DFT-r2SCAN run on Ti3InAl2 (P4/mmm), (110) surface, 8.1 Å film finished: surface energy σ = 1.65 J/m2
DFT-r2SCAN run on HfNiAl5 (P4/mmm, no. 123), neutral Ni self-interstitial, 28-atom supercell finished: greatest distance moved by any host atom = 0.036 Å
DFT-r2SCAN run on Nb8CN3 (P-3m1, no. 164), neutral N vacancy defect (site 1 of 2), 48-atom supercell finished: mean density of states in a window of roughly ±0.4 eV centred on EF = 0.498 states/eV per atom
PET-OMat-S (machine-learned potential) run on Co3PtNi2 (P3m1, no. 156) finished: E_f = 0.04 eV/atom
DFT-HSE06 run on La5Se4S (I4/mmm), (110) surface, 6.0 Å film finished: calculated bandgap energy = 0.00 eV
PET-MAD-S 1.6 (machine-learned potential) run on Ta3C2N (Ama2, no. 40) finished: G_VRH = 147.6 GPa, Hill-averaged Young's modulus = 378.0 GPa, maximum zone-centre vibrational frequency of the computational cell = 763.6 cm^-1, enthalpy of mixing ΔH_mix from the P-62m end members TaN and TaC = -27.21 meV per atom, Hill-averaged Poisson ratio = 0.280, polycrystalline P-wave velocity = 5.995 km/s
MS-PBEl run on MgHfTi2O7 (C2, no. 5), neutral antisite Hf on the Ti sublattice, 33 atoms per supercell, pure elements as reference (remark: doubtful: it includes the strain energy of another functional's geometry) finished: defect formation enthalpy ΔHf = -0.63 eV
DFT-PBEsol run on Ce2Pd2In (P4/mbm), (100) surface, 7.7 Å film finished: mean density of states in a window of roughly ±0.2 eV centred on EF = 3.349 states/eV per atom, spin polarization near EF = 67.39 %, maximum local spin moment = 0.946 Bohr magnetons
DFT-r2SCAN run on GdTiO3 (Pnma, no. 62) (remark: doubtful: the cells may be in different spin or electronic states, so their differences needn't come from the stated change) finished: spin polarization near EF = 28.40 %
DFT (LDA) run on TaW3S5Se3 (Cm, no. 8), neutral antisite Se on the W sublattice (site 2 of 3), 24-atom supercell finished: mean density of states in a window of roughly ±0.4 eV centred on EF = 0.190 states/eV per atom
DFT-HSE06 run on tantalum(II) oxide (TaO) (Pm-3m, no. 221), (1 1 0)-oriented surface, 6.9 Å thin film finished: calculated bandgap energy = 0.00 eV
DFT-PBEsol run on Sr4BiTe3 (Pm-3m, no. 221) finished: mean density of states in a window of roughly ±0.4 eV centred on EF = 0.478 states/eV per atom